lithium-doped ZnSe (F-43m) with a dopant concentration of 6.9×10²⁰ atoms/cm³ (3.12% of the zinc replaced), neutral dopants on a regular lattice, r2SCAN cell of the dopant-free crystal, SOC off by LAK on r²SCAN geometries (remark: not checked against measurements) => band velocity relative to the undoped band's (corrected for the array's band folding, at the Fermi surface) 0.97, spectral weight kept by the unfolded band (at the Fermi surface) 97 %, share of the band on Li (at the Fermi surface) 0.5 %, share of the band on the replaced atom before doping (at the Fermi surface) 0.7 %
bromine-doped ZnSe (F-43m) with a dopant concentration of 6.9×10²⁰ atoms/cm³ (3.12% of the selenium replaced), neutral dopants on a regular lattice, r2SCAN cell of the dopant-free crystal, SOC off by TASK on r²SCAN geometries (remark: not checked against measurements) => band velocity relative to the undoped band's (corrected for the array's band folding, at the Fermi surface) 0.99, spectral weight kept by the unfolded band (at the Fermi surface) 97 %, share of the band on Br (at the Fermi surface) 1.8 %, share of the band on the replaced atom before doping (at the Fermi surface) 1.7 %
Si (Fd-3m) with Mn on 1.56% of the Si sites (7.7×10²⁰ cm⁻³), periodic array of neutral dopants, at the undoped r2SCAN lattice, site symmetry -43m, no spin-orbit coupling by DFT-r2SCAN (remark: not checked against measurements) => band velocity relative to the undoped band's (corrected for the array's band folding, conduction band, at the level that one electron per dopant would reach) 0.94, spectral weight kept by the unfolded band (conduction band, at the level that one electron per dopant would reach) 85 %, share of the band on Mn (conduction band, at the level that one electron per dopant would reach) 12 %, share of the band on the replaced atom before doping (conduction band, at the level that one electron per dopant would reach) 1.6 %
2H-MoS₂:Te (P63/mmc, [Te] = 7.7×10²⁰ cm⁻³, 2.08% of S sites), bulk layered host at its undoped r2SCAN+rVV10 lattice constants, regularly spaced neutral dopants, without spin-orbit effects by HSE06 on r²SCAN+rVV10 geometries (remark: not checked against measurements) => band velocity relative to the undoped band's (corrected for the array's band folding, conduction band, at the level that one electron per dopant would reach) 1.04, spectral weight kept by the unfolded band (conduction band, at the level that one electron per dopant would reach) 86 %, share of the band on Te (conduction band, at the level that one electron per dopant would reach) 1.1 %, share of the band on the replaced atom before doping (conduction band, at the level that one electron per dopant would reach) 0.6 %
gallium-doped InP (F-43m) with a dopant concentration of 6.1×10²⁰ atoms/cm³ (3.12% of the indium replaced), ordered doping with neutral centers, lattice parameters constrained to undoped r2SCAN+rVV10 values, excluding spin-orbit coupling by TASK on r²SCAN geometries (remark: not checked against measurements) => band velocity relative to the undoped band's (corrected for the array's band folding, conduction band, at the level that one electron per dopant would reach) 0.99, spectral weight kept by the unfolded band (conduction band, at the level that one electron per dopant would reach) 99 %, share of the band on Ga (conduction band, at the level that one electron per dopant would reach) 1.8 %, share of the band on the replaced atom before doping (conduction band, at the level that one electron per dopant would reach) 1.7 %
2H-WSe2 (P63/mmc) with Te on 2.08% of the Se sites (6.7×10²⁰ cm⁻³), bulk layered crystal, periodic array of neutral dopants, at the undoped r2SCAN+rVV10 lattice, no spin-orbit coupling by HSE06 on r²SCAN+rVV10 geometries (remark: not checked against measurements) => band velocity relative to the undoped band's (corrected for the array's band folding, conduction band, at the level that one electron per dopant would reach) 1, spectral weight kept by the unfolded band (conduction band, at the level that one electron per dopant would reach) 98 %, share of the band on Te (conduction band, at the level that one electron per dopant would reach) 1.2 %, share of the band on the replaced atom before doping (conduction band, at the level that one electron per dopant would reach) 0.5 %
wurtzite CdS (P63mc) with In on 2.78% of the Cd sites (5.5×10²⁰ cm⁻³), periodic array of neutral dopants, at the undoped r2SCAN+rVV10 lattice, no spin-orbit coupling by HSE06 on r²SCAN geometries (remark: not checked against measurements) => band velocity relative to the undoped band's (corrected for the array's band folding, at the Fermi surface) 0.98, spectral weight kept by the unfolded band (at the Fermi surface) 86 %, share of the band on In (at the Fermi surface) 10 %, share of the band on the replaced atom before doping (at the Fermi surface) 1.3 %
tellurium-doped InSb (F-43m) with a dopant concentration of 2.3×10²⁰ atoms/cm³ (1.56% of the antimony replaced), ordered doping with neutral centers, lattice parameters constrained to undoped r2SCAN+rVV10 values, excluding spin-orbit coupling by TASK on r²SCAN geometries (remark: not checked against measurements) => band velocity relative to the undoped band's (corrected for the array's band folding, at the Fermi surface) 0.99, spectral weight kept by the unfolded band (at the Fermi surface) 98 %, share of the band on Te (at the Fermi surface) 1.6 %, share of the band on the replaced atom before doping (at the Fermi surface) 0.8 %
ZnSe (F-43m) with Cl on 6.25% of the Se sites (1.4×10²¹ cm⁻³), periodic array of neutral dopants, at the undoped r2SCAN lattice, no spin-orbit coupling by DFT-r2SCAN (remark: not checked against measurements) => band velocity relative to the undoped band's (corrected for the array's band folding, at the Fermi surface) 0.97, spectral weight kept by the unfolded band (at the Fermi surface) 87 %, share of the band on Cl (at the Fermi surface) 4.4 %, share of the band on the replaced atom before doping (at the Fermi surface) 2.7 %
4H-SiC:O (P63mc, 1.56% of C sites, [O] = 7.6×10²⁰ cm⁻³), periodically repeated neutral dopants, k site coordinated by 4 Si, r2SCAN lattice constants of the pristine host, site symmetry m, no SOC by LAK on r²SCAN geometries (remark: not checked against measurements; another form is close in energy, and other methods may prefer it) => band velocity relative to the undoped band's (corrected for the array's band folding, conduction band, at the level that one electron per dopant would reach) 0.99, spectral weight kept by the unfolded band (conduction band, at the level that one electron per dopant would reach) 73 %, share of the band on O (conduction band, at the level that one electron per dopant would reach) 0.5 %, share of the band on the replaced atom before doping (conduction band, at the level that one electron per dopant would reach) 0.7 %
InP (F-43m) with 6.25% of the In atoms replaced by Tl (1.2×10²¹ cm⁻³), ordered doping with neutral centers, lattice parameters constrained to undoped r2SCAN+rVV10 values, excluding spin-orbit coupling by DFT-r2SCAN (remark: not checked against measurements) => band velocity relative to the undoped band's (corrected for the array's band folding, conduction band, at the level that one electron per dopant would reach) 1, spectral weight kept by the unfolded band (conduction band, at the level that one electron per dopant would reach) 73 %, share of the band on Tl (conduction band, at the level that one electron per dopant would reach) 15 %, share of the band on the replaced atom before doping (conduction band, at the level that one electron per dopant would reach) 3.7 %
tellurium-doped GaSb (F-43m) with a dopant concentration of 5.5×10²⁰ atoms/cm³ (3.12% of the antimony replaced), ordered doping with neutral centers, lattice parameters constrained to undoped r2SCAN+rVV10 values, excluding spin-orbit coupling by DFT-r2SCAN (remark: not checked against measurements) => band velocity relative to the undoped band's (corrected for the array's band folding, at the Fermi surface) 0.98, spectral weight kept by the unfolded band (at the Fermi surface) 93 %, share of the band on Te (at the Fermi surface) 3.4 %, share of the band on the replaced atom before doping (at the Fermi surface) 1.6 %
GaSb (F-43m) with C on 1.56% of the Sb sites (2.7×10²⁰ cm⁻³), periodic array of neutral dopants, at the undoped r2SCAN+rVV10 lattice, no spin-orbit coupling by LAK on r²SCAN geometries (remark: not checked against measurements) => band velocity relative to the undoped band's (corrected for the array's band folding, at the Fermi surface) 0.98, spectral weight kept by the unfolded band (at the Fermi surface) 97 %, share of the band on C (at the Fermi surface) 0.5 %, share of the band on the replaced atom before doping (at the Fermi surface) 1.2 %
MgZnO2 (Pmc21) with Ge on 3.12% of the Mg sites (6.6×10²⁰ cm⁻³), ordered alloy, periodic array of neutral dopants, at the undoped r2SCAN lattice, no spin-orbit coupling by DFT-r2SCAN (remark: not checked against measurements) => band velocity relative to the undoped band's (corrected for the array's band folding, conduction band, at the level that one electron per dopant would reach) 0.93, spectral weight kept by the unfolded band (conduction band, at the level that one electron per dopant would reach) 88 %, share of the band on Ge (conduction band, at the level that one electron per dopant would reach) 2.5 %, share of the band on the replaced atom before doping (conduction band, at the level that one electron per dopant would reach) 0.3 %
tellurium-doped InSb (F-43m) with a dopant concentration of 9.0×10²⁰ atoms/cm³ (6.25% of the antimony replaced), ordered doping with neutral centers, lattice parameters constrained to undoped r2SCAN+rVV10 values, excluding spin-orbit coupling by DFT-r2SCAN (remark: not checked against measurements) => band velocity relative to the undoped band's (corrected for the array's band folding, at the Fermi surface) 0.98, spectral weight kept by the unfolded band (at the Fermi surface) 95 %, share of the band on Te (at the Fermi surface) 3.9 %, share of the band on the replaced atom before doping (at the Fermi surface) 2.9 %
anatase TiO₂ (I41/amd) with Zr at 1.56% of the Ti positions and a dopant density of 4.6 × 10²⁰ /cm³, neutral dopants on a regular lattice, r2SCAN cell of the dopant-free crystal, SOC off by DFT-r2SCAN (remark: not checked against measurements) => band velocity relative to the undoped band's (corrected for the array's band folding, conduction band, at the level that one electron per dopant would reach) 1, spectral weight kept by the unfolded band (conduction band, at the level that one electron per dopant would reach) 99 %, share of the band on Zr (conduction band, at the level that one electron per dopant would reach) 0.2 %, share of the band on the replaced atom before doping (conduction band, at the level that one electron per dopant would reach) 1.5 %